dissociation of adsorbed CH3OH to adsorbed CH3 and OH on the Ru(0001) surface with CO preadsorbed at a coverage of 9.8 nm⁻², supercell area of 1.02 nm²
functional: harmonic transition-state theory on rev-vdW-DF2
remark: this method missed its lab check on clean surfaces' barriers; the barrier may be too high, as the path starts above the reactants' lowest state
log10 k_fwd (s⁻¹) at 200 °C: -7.1
log10 k_fwd (s⁻¹) at 300 °C: -3.3
log10 k_fwd (s⁻¹) at 400 °C: -0.7
log10 of the reverse rate constant in s⁻¹ at 300 °C, per site at unit coverages: -7.2
log10 of the unblocked reaction probability per gas-surface encounter at 300 °C (no blocking by the layer): -12.0

PtCl2(CO)···H2S precursor complex on the gas-phase oxidative-addition pathway to PtH(SH)Cl2(CO), singlet spin state
functional: PBE0-D3(BJ)//ωB97X-D3(BJ)
remark: not checked against measurements
ΔH(298 K) relative to separated reactants: -144.4 kJ/mol

a-Si3N4 with 4.3 NH2/nm² and 4.3 NH/nm², etch step (*N)SiF3 + HF(g) → *NH + SiF4(g) (HF breaking the last Si-N back bond; once the site has reacted with 2 HF; the site also has a dative bond to *NH2), attack on the 1.73 Å bond of Si, initially 1.61, 1.61 and 1.63 Å from its three F neighbours and 1.73 and 2.15 Å from its two N neighbours, 1.16 nm² slab cell
functional: HSE06-D3(BJ)//r²SCAN+rVV10 with a ωB97M-V cluster correction
remark: not checked against measurements; one patch of a glass that a learned potential made; one site of one small amorphous model; the surface is metastable, as it has a lower form
energy of adsorption before reaction (negative = favourable): -0.85 eV

oxidation of the In–Sb bond in the InSb cluster model InCl2(H2O)-SbH2 by H2O2 in aqueous solution, 3 extra explicit H2O, [etchant] = 1 M, multistep oxidation, not the lowest path found
functional: r²SCAN-D4/SMD//B3LYP-D4
remark: this method missed its lab check; the vibrations don't confirm a saddle; the metal has fewer neighbors than in many solids, so may react far more easily than its film; the metal may hold too few waters; ωB97M-V's barriers on metals are below measured ones
maximum Gibbs energy rise from the reactants or any minimum to a later transition state at 25 °C: 59.0 kJ/mol

a-GaZnO (Ga:Zn = 1:5), O atom (neighbours Ga at 1.88 Å (which has 4 O), Zn at 1.91 Å (4 O), Zn at 2.04 Å (5 O), Zn at 2.12 Å (5 O)), pristine, quenched model 3, 1 eV broadening, energies calibrated against the measured ZnO peak
functional: r²SCAN with a full core hole
remark: not checked against measurements; a learned potential made the glass
oxygen K-shell absorption cross-section σ at the spectrum's only peak: 1.15 Mb

baddeleyite (ZrO2), Ag dopant on a Zr site (Ag_Zr), in the q = +1 charge state
functional: r²SCAN
remark: metastable, as the same atoms form a lower defect; the ground state's spin is unsure
Bader charge of one Zr atom 3.5 Å from the defect center: 2.67 e
Bader charge of one O atom 3.5 Å from the defect center: -1.30 e
Bader charge of one Zr atom 3.6 Å from the defect center: 2.68 e
Bader charge of one Zr atom 3.7 Å from the defect center: 2.66 e
Bader charge of one O atom 3.7 Å from the defect center: -1.30 e
Bader charge of one O atom 4.3 Å from the defect center: -1.32 e

O2* on Ir(111) with C5H5 preadsorbed at 1.9 nm⁻², supercell area of 1.61 nm²
functional: optB88-vdW//rev-vdW-DF2
remark: the same calculation in rev-vdW-DF2 missed its lab check on clean surfaces; an adsorbed state may be short-lived; the layer has a lower arrangement that the search missed
adsorption energy E_ads (negative = bound): -1.74 eV

pristine Co(0001), C atom (bonded to O and Co, and to 3 Co of the surface; one of 2 alike) of intact adsorbed CoCp(CO)2, areal coverage of 1.19 per square nanometer
functional: r²SCAN ΔSCF on r²SCAN+rVV10 geometries
remark: not checked against measurements
C 1s binding energy shift vs. C bound to O and Co in gaseous CpCo(CO)2 (adsorbate-free surface's work function added): -2.43 eV
initial-state part of the C 1s shift (relative to C bonded to O and Co in gaseous CoCp(CO)2, after adding the adsorbate-free surface's work function): 0.82 eV
final-state (screening) part of the C 1s shift (relative to C bonded to O and Co in gaseous CoCp(CO)2, after adding the adsorbate-free surface's work function): -3.25 eV

ordered GeSe0.25S0.75 [P-1, no. 2], I dopant on a S site (I_S), ordered alloy, Wyckoff position 2i, coordinated by 3 Ge at an average distance of 2.43 Å
functional: DD-RSH-CAM
dNN(I–Ge) at q = +1: 2.81 Å
displacement of I from the lattice site in charge state +1: 0.13 Å
dNN(I–Ge) at q = 0: 2.84 Å
displacement of I from the lattice site in charge state 0: 0.14 Å

4H-SiC [P6_3mc, no. 186], defect pair of a vanadium dopant on a Si site and a B dopant on a C site, ground-state structure at each charge state q
functional: HSE
remark: not checked against measurements
(1−/0) charge transition level above the VBM: 2.07 eV
pressure coefficient of ε(0/-1) − EV: 15 meV/GPa
∂(E_CBM − ε(0/-1))/∂P: -12 meV/GPa

SiH2I2* dissociation to SiHI2* and H* on the Ni/Si-terminated NiSi(111) surface at a preadsorbed CO coverage of 8.6 nm⁻², supercell area of 1.16 nm²
functional: rev-vdW-DF2
remark: the surface itself rearranges; the layer rearranges into a higher form than its reference, and a lower one may exist; the barrier may be too low, as DFT didn't follow the whole path
d(Si–H) at the transition state for the bond being cleaved: 1.98 Å
modulus of the imaginary harmonic frequency of the transition structure on a rigid slab: 370 1/cm
net QTAIM charge on the adsorbate in the transition state: 0.09 e
zero-point energy contribution to the forward activation barrier: -0.07 eV

oxidation of the In–P bond in the InP cluster model InCl2(H2O)-PH2 by H2O2 in aqueous solution, 3 extra explicit H2O, [etchant] = 1 M, multistep oxidation, not the lowest path found
functional: PBE0-D3(BJ)/SMD//B3LYP-D4
remark: this method missed its lab check; the metal has fewer neighbors than in many solids, so may react far more easily than its film; the metal may hold too few waters; ωB97M-V's barriers on metals are below measured ones
maximum Gibbs energy rise from the reactants or any minimum to a later transition state at 25 °C: 109.6 kJ/mol

antipolar orthorhombic (Pbca) ZrO2 co-doped with 6.25 cat.% Ca and 6.25 cat.% W, zero stress, one Zr28Ca2W2O64 special quasirandom structure (SQS)
functional: r²SCAN+rVV10
average Bader charge of Ca: 1.59 e
average Bader charge of Zr: 2.69 e
average Bader charge of W: 3.15 e
average Bader charge of O: -1.32 e

amorphous In-Ga-Zn oxide (In:Ga:Zn = 3:1:1), O atom (of a hydroxyl; neighbours In at 2.12 Å (which has 6 O), In at 2.25 Å (5 O), In at 2.61 Å (6 O); H at 0.978 Å; 0.98 Å from the defect) at an O vacancy holding two H (charge +2; as one H on metal and a hydroxyl; the missing O was bonded to 1 In and 2 Ga; nearest metals Ga at 1.9 Å, Ga at 2.2 Å, In at 2.8 Å, In at 3.4 Å and In at 3.5 Å)
functional: HSE06 ΔSCF on r²SCAN geometries
remark: a learned potential made the glass; without the cell's charged background, about 0.2 eV higher per unit of positive charge
O 1s XPS binding energy shift vs. the mean over O atoms in the defect-free film: 1.28 eV

C14 YOs2 [P6_3/mmc, no. 194]
functional: PBEsol + Boltzmann transport
remark: the same calculation in r2SCAN missed its lab check; the phonons aren't converged; the lattice has imaginary phonons at 295 K in one or more functionals; the mean free path is too short for Boltzmann transport to be reliable
phonon-limited electrical resistivity along a at 373 K: 107 μΩ cm
phonon-limited electrical resistivity along c at 373 K: 59.5 μΩ cm
average electrical resistivity over crystal directions at 373 K, phonon scattering only: 84.5 μΩ cm

wet-etch step in which aqueous OH⁻ cleaves Si(OH)3-F at the Si-F bond, with 4 extra explicit water molecules and 1 M etchant, via an associative route
functional: PBE0-D3(BJ)/SMD//B3LYP-D4
remark: this method missed its lab check; the change with temperature is unreliable
base-10 logarithm of the per-bond Eyring rate in s⁻¹ at 80 °C and an etchant concentration of 1 mol L⁻¹: 5.8

the aqueous conversion of [Ce(H2PO4)3(H2O)6] (tricapped trigonal prismatic, doublet, ligand bound by 3 phosphoryl O, protonated at phosphoryl O ×6) to [Ce(H2PO4)3(H2O)5] (square antiprismatic, doublet, ligand bound by 3 phosphoryl O, protonated at phosphoryl O ×6), balanced by liquid water; ligand, in any protonation state: phosphate
functional: r²SCAN-D4/SMD//B3LYP-D4 with no outer waters
remark: not checked against measurements; Ce's f orbital was held fixed, which can move it by several kJ/mol
standard Gibbs energy change (ΔG°, 25 °C): 14.8 kJ/mol

hydroxyl-terminated hexagonal La2O3(0001) with a surface OH density of 10.0 nm⁻², surface O atom (bonded to H and 2 La, and to C of the adsorbate; donating an H bond to O; 0.1 Å above the adsorbate-free surface's top heavy atom) beside intact adsorbed HCOOH, areal coverage of 0.83 per square nanometer
functional: PBEsol ΔSCF on r²SCAN+rVV10 geometries
remark: its lab check passed, but had no case like this; one of several forms of this termination; the surface is metastable, as it has a lower form; the substrate's O line converged slowly; at best metastable, as a reacted form is lower; a bond of the surface opens; a little less sure, as it converged slowly
O 1s relative binding energy (substrate line set to zero): 3.77 eV

c-In2O3, defect pair of a H interstitial defect and a Zn dopant on an In site (H_i–Zn_In), In site, CN = 6 (O), d_avg = 2.19 Å, M = 1 μB (q = +1), 0 μB (q = 0), metastable at q = 0
functional: DD-r²SCAN
remark: such values missed their lab check
vertical emission energy for radiative capture of an electron by the defect in charge state +1: 1.18 eV
Franck-Condon photoionization energy for electron release from charge 0: 3.32 eV

amorphous InGaZnO4 with 6.9 OH per nm², band of the antisymmetric C-H stretch of CH3 bonded to C (6 modes per cell) at the reacting site after the step O-H* + Si(OEt)4 → O-Si(OEt)3* + EtOH, 1.2 nm² cell
functional: r²SCAN+rVV10
remark: one small patch, and a learned potential made the glass; the product may have lower forms
⟨d⟩ of the stretching bonds: 1.094 Å
k∥ (Cartesian, interatomic, along the bond): 29.7 eV/Å²

a-GaZnO (Ga:Zn = 1:1), Zn atom (neighbours O at 1.92, 2.09 and 2.11 Å; H at 1.71 Å; nearest metal Zn at 2.72 Å; 1.71 Å from the defect) at an O vacancy holding two H (charge 0; as two H on metals; the missing O was bonded to 1 Ga and 2 Zn; nearest metals Ga at 1.8 Å, Zn at 2.0 Å, Zn at 2.1 Å, Zn at 2.8 Å and Zn at 3.7 Å)
functional: r²SCAN
remark: such values missed their lab check; a learned potential made the glass; the sign means little, as η is near 1
⁶⁷Zn NMR quadrupolar coupling parameter C_Q: -18.4 MHz
EFG asymmetry parameter η: 0.90

clean Si(001)-2×1, strained by −3.0% in its plane, reaction Sb (second layer) + Si (top layer) → Sb (top layer) + Si (second layer) (direct exchange between the top two layers; the two bonded atoms swap places directly, with no adatom or vacancy to help), 2.22 nm² cell
functional: rev-vdW-DF2//r²SCAN+rVV10
remark: not checked against measurements; may be too high, as neighbouring dimers tilt alike at a saddle
activation energy (largest minimum-to-saddle rise): 0.40 eV

HfZrO4 [Pc], La on Zr's site next to a vacancy of O, polar orthorhombic phase, Hf and Zr in alternate (001) planes, charge 0, spin 1/2, on the O site with 1 Hf and 2 Zr at a mean 2.11 Å, about C1 symmetry, nucleus: O with 2 Hf at 2.05 to 2.13 Å and 1 Zr at 2.17 Å, 2.13 Å from the atom with the most spin
functional: HSE
PAW-sphere p spin population of the atom: 0.005 electrons

Mo3Si [Pm-3n, no. 223], Rh diffusing interstitially
functional: r²SCAN
remark: not checked against measurements
migration barrier in all three dimensions: 0.93 eV
formation energy of the highest transition state for Rh migration, referenced to bulk Rh: 6.92 eV